MoPt in P-6m2, biaxially strained by -1% in the (0001) plane; PBEsol; electronic DOS in a window of about ±0.4 eV centered on the Fermi energy 0.776 states/eV per atom
Ti4VCrC4 in C2/m; LDA; electronic DOS in a window of about ±0.4 eV centered on the Fermi energy 0.550 states/eV per atom
ScV2N2Br in P-6m2, neutral native bromine interstitial (Br_i), supercell of 24 atoms; PBEsol; electronic DOS in a window of about ±0.4 eV centered on the Fermi energy 0.615 states/eV per atom; DOS spin polarization near E_F 8.59 %; M_tot per cell 1.271 Bohr magnetons; highest spin moment of any atom 1.255 Bohr magnetons
TiVRuC in P-3m1, neutral C vacancy (next to 6 V), 32-atom cell; PBEsol; electronic DOS in a window of about ±0.4 eV centered on the Fermi energy 0.763 states/eV per atom
Al2NP in R-3m, carbon incorporated on the nitrogen sublattice (C_N), x_C = 14.3%; PBE+D3; electronic DOS in a window of about ±0.4 eV centered on the Fermi energy 0.172 states/eV per atom
Mo3IrO8 in R-3, neutral native oxygen interstitial (O_i), supercell of 24 atoms; PBE; electronic DOS in a window of about ±0.4 eV centered on the Fermi energy 0.425 states/eV per atom; DOS spin polarization near E_F 30.03 %; M_tot per cell 5.447 Bohr magnetons; highest spin moment of any atom 0.864 Bohr magnetons
Zr2Ti3N5 in C2/m, neutral nitrogen vacancy (V_N) (next to 2 Ti and 4 Zr), supercell of 30 atoms; r2SCAN+rVV10; electronic DOS in a window of about ±0.4 eV centered on the Fermi energy 0.417 states/eV per atom
ZrPtSiGe in Pmn21; PBE; electronic DOS in a window of about ±0.4 eV centered on the Fermi energy 0.399 states/eV per atom; energy of mixing ΔE_mix (reference states: ZrPtSi2 and ZrPtGe2, both in space group Pmn21) 18.90 meV/atom